## In4N2PAs [No. 156], neutral N_P, 32 atoms per supercell
GGA-PBEsol results
density of states within about 0.4 eV of the Fermi level: 0.121 states/eV per atom

## Mo2Mn3Fe [No. 166]
GGA-PBEsol results
remark: doubtful: the average over energy may be far from the value at the Fermi level itself, and can even change the other way
density of states within about 0.4 eV of the Fermi level: 1.227 states/eV per atom

## Ir3Rh2 [No. 139], neutral V_Ir (next to 4 Ir and 8 Rh), 25 atoms per supercell
MS-B86bl results
density of states within about 0.4 eV of the Fermi level: 1.035 states/eV per atom

## LaAl4 [No. 139], neutral B_i, 25 atoms per supercell
HSE results
density of states within about 0.4 eV of the Fermi level: 0.351 states/eV per atom

## Ga5N3P2 [No. 160], neutral P_Ga (site 3 of 5), 30 atoms per supercell
mBEEF results
density of states within about 0.4 eV of the Fermi level: 0.037 states/eV per atom

## CrCuMn2O4F4 [No. 71]
rVV10 results
remark: doubtful: the cell isn't fully relaxed
density of states within about 0.4 eV of the Fermi level: 0.371 states/eV per atom
spin polarisation near the Fermi level: 94.67 %
largest spin moment on one atom: 3.200 μB
energy of mixing from CuMnO2F2 and CrMnO2F2 in the Cmmm structure: -4.513 meV/atom

## LaTiO3 [R-3c]
HSE results
density of states within about 0.4 eV of the Fermi level: 0.348 states/eV per atom

## PdNi4Cu3 [No. 13]
r²SCAN+rVV10 results
density of states within about 0.4 eV of the Fermi level: 0.874 states/eV per atom
largest spin moment on one atom: 0.721 μB

## Pt2Au2Cu3 [No. 2]
LDA results
density of states within about 0.4 eV of the Fermi level: 0.436 states/eV per atom

## PtPdAgGa [No. 99], neutral V_Ga, 32 atoms per supercell
GGA-PBEsol results
density of states within about 0.4 eV of the Fermi level: 0.277 states/eV per atom

## Pd6Sn2P [P31m], neutral Pd vacancy (10-fold site), 27-atom cell
r²SCAN+D3(BJ)-ATM+SOC results
density of states within about 0.4 eV of the Fermi level: 0.281 states/eV per atom

## W2TiMoSe8 [No. 25], neutral Se_i, 24 atoms per supercell
rVV10 results
remark: doubtful: the cells may differ in a second way, such as a distortion that only some of them made, so their differences needn't come from the stated change
density of states within about 0.4 eV of the Fermi level: 0.390 states/eV per atom

## Ca3LaY3Te8 [No. 166], neutral Te_Ca, 30 atoms per supercell
LDA results
remark: doubtful: the cell, or its vacuum, may be too small for this result
density of states within about 0.4 eV of the Fermi level: 0.258 states/eV per atom

## Hf3FeN [Cmcm], Al substituting for Fe, 1 in 6
SCAN+rVV10 results
density of states within about 0.4 eV of the Fermi level: 0.582 states/eV per atom

## Ti4ZnN3 [No. 194], Al_Zn, with 12.5% aluminum
HISS results
density of states within about 0.4 eV of the Fermi level: 0.315 states/eV per atom

## Ba2Mg6Ge3 [No. 189]
GGA-PBEsol results
density of states within about 0.4 eV of the Fermi level: 0.392 states/eV per atom